Computed values

## Nb3Ge2N2 in P-6m2
r2SCAN meta-GGA results
formation energy: -0.7 eV/atom

## GaKOS in Cmcm
r2SCAN+rVV10 results
formation energy: -1.6 eV/atom

## Ir5FeLu2B2 in P4/mbm
r2SCAN meta-GGA results
formation energy: -0.8 eV/atom

## WBAs in Cmcm
r2SCAN meta-GGA results
formation energy: 0.0 eV/atom

## YbCoGe2 in Cmcm
r2SCAN meta-GGA results
formation energy: -0.5 eV/atom

## Hf3Ga2Be3O12 in Ia-3d
r2SCAN meta-GGA results
formation energy: -3.1 eV/atom

## Li5NiCo3Si3O12 in Pc
r2SCAN+U results
formation energy: -2.3 eV/atom

## TiTlTe2 in P63/mmc
r2SCAN meta-GGA results
formation energy: -0.7 eV/atom

## Pd5Au4Sn in P4/m
r2SCAN meta-GGA results
formation energy: -0.3 eV/atom

## CaFeO2 in R-3m
r2SCAN meta-GGA results
formation energy: -2.2 eV/atom

## α-V2O5
r2SCAN meta-GGA results
formation energy: -2.5 eV/atom
lab value: formation enthalpy -373 kcal/mol (298 K)

## Fe2Mn3Ge3 in P63/mcm
r2SCAN meta-GGA results
formation energy: -0.1 eV/atom

## BaAl2 in Imma
r2SCAN meta-GGA results
formation energy: -0.3 eV/atom

## Pt2EuSi2 in I4/mmm
r2SCAN meta-GGA results
formation energy: -1.0 eV/atom

## NbSbO5 in Cc
DFT (PBEsol) results
formation energy: -2.0 eV/atom

## PbBe4Hf4Te4 in C2/m
r2SCAN+rVV10 results
formation energy: -0.5 eV/atom